At the r2SCAN+U level, Ca3NbV12O32 (space group C2/m) shows a shear modulus of 44 GPa and a Young's modulus of 112 GPa.
According to r²SCAN, perovskite CrCaO3 has a formation energy of -2.68 eV per atom.